First-principles data

[r2SCAN+rVV10] amorphous SiO2 with 4.1 OH per 100 Å² of surface, reaction [C6H4N3]* + RuO4 → [C6H4N3]O2RuO2* at a full inhibitor layer of benzotriazole (bound by benzotriazole + OH* → C6H4N3* + H2O; 2.1 per nm²), less one molecule per cell,, 1.45 nm² cell (remark: an unconfirmed saddle; one patch of a glass that a learned potential made; the reference layer relaxed to a lower form; the slab has a lower form): reacting C-O distance at the transition state (shorter of two) = 1.95 Å, reacting C-O distance at the transition state (longer of two) = 2.02 Å
[ωB97M-V//ωB97X-D3(BJ)] Cl loss from TiCl2Br2⁺ to give TiClBr2⁺ in the gas phase (remark: not checked against measurements): dissociation energy at 0 K = 2.18 eV